Simulation summary

Formula, Symmetry, System, Theory, Remark, Work function φ [eV]
Ti3In3Al2, P-62m, "(10-10) surface, 12.8 Å film", r2SCAN+rVV10, -, 3.99
hafnium zirconium copper silicide HfZrCuSi4, Cmcm, "(001) face, 5.5 Å slab", hybrid DFT (HSE06), -, 4.37
PtPd5Ag4 intermetallic, P4/mmm, "(110) face, 7.9 Å slab", DFT (PBEsol), -, 4.99
W2IrRh intermetallic, I4/mmm, "(100) face, 9.7 Å slab", DFT (r2SCAN), -, 4.64
CNTi2W2, I-4m2, "(100) face, 4.2 Å slab", DFT (r2SCAN), -, 3.93
TiNbMo intermetallic, P3m1, "(11-20) face, 6.7 Å slab", optB88-vdW, -, 4.20
Pt3Ag5 intermetallic, P4/mmm, "(110) face, 4.0 Å slab", DFT (r2SCAN), -, 4.97
hafnium aluminum phosphide Hf4AlP, I422, "(100) face, 16.3 Å slab", hybrid DFT (HSE06), -, 3.09
Nb6PtGa intermetallic, I4/mmm, "(100) face, 4.8 Å slab", HSE12s, -, 4.52
BaCo2N2, I4/mcm, "(101) surface, 7.5 Å film", HISS+SOC, -, 3.31
WMoTe4, -, "Nb substituting for W in a sheet, 1 in 6", DFT (PBEsol), -, 4.96
BCaNRu, P4/nmm, "(100) face, 7.1 Å slab", DFT (PBEsol), -, 3.78
Rh5Al intermetallic, Cmmm, "(010) face, 11.4 Å slab", DFT (r2SCAN), -, 4.82
strontium copper germanide Sr2CuGe2, C2/m, "(010) face, 8.7 Å slab", hybrid DFT (HSE06), -, 2.70
Hf2MnRh intermetallic, P4/mmm, "(110) face, 4.5 Å slab", PBEsol+SOC, -, 3.94
Pt, -, "(10-10) film, about 10 Å thick", DFT (PBEsol), -, 5.63
tantalum vanadium carbide Ta3V2C5, -, "thin film exposing the (100) face, ~9 Å thick ({211} of the parent cubic lattice)", DFT (LDA), -, 4.47
Y3Co2 intermetallic, P-3m1, "(0001) face, 11.6 Å slab", hybrid DFT (HSE06), -, 2.52
CoCuAl2, Fm-3m, "(110) surface, 4.1 Å film", DFT (LDA), -, 4.87
YPdBi2 intermetallic, P4/nmm, "(100) face, 9.2 Å slab", vdW-DF3-opt2, -, 4.05
NbW2Mo, -, "(010) film, about 9 Å thick (on the ordered crystal's own axes), with Co for the outermost Mo", DFT (PBEsol), -, 4.50
V4NiGa intermetallic, Cmmm, "(010) face, 12.4 Å slab", DFT (PBEsol), -, 5.26
ruthenium boride Ru3B, Cmcm, "(110) face, 5.3 Å slab", hybrid DFT (HSE06), -, 4.30
V5GaAl2 intermetallic, -, "thin film exposing the (100) face, approximately 9 Å in thickness, {110}-oriented in the parent tetragonal frame, zinc in place of the outermost aluminum", DFT (PBEsol), -, 4.44
LaY2In intermetallic, I-4m2, "(100) face, 9.5 Å slab", vdW-DF-cx, -, 2.26
Au4AgSn, -, "(010) film, about 13 Å thick (on the ordered crystal's own axes), with Pd for the outermost Au", DFT (r2SCAN), -, 4.54
yttrium tin carbide Y2SnC, P63/mmc, "(11-20) face, 5.4 Å slab", DFT (PBEsol), -, 2.87
vanadium manganese cobalt silicide V2Mn3CoSi2, R3m, "(11-20) face, 5.9 Å slab", DFT (PBEsol), doubtful, 4.77
Cu2InSSe2, Cc, "(010) face, 11.7 Å slab", HSE12s, -, 6.13
SeTeZr, P63mc, "two-dimensional (2D) nanosheet, 2 monolayers", DFT (LDA), doubtful, 5.20
NbMoS2Se2, Cm, "sheet, 1 layer", r2SCAN+D3(BJ)-ATM, doubtful, 5.69
Pd3Al intermetallic, I4/mcm, "(101) face, 6.7 Å slab", DFT (PBEsol), -, 4.96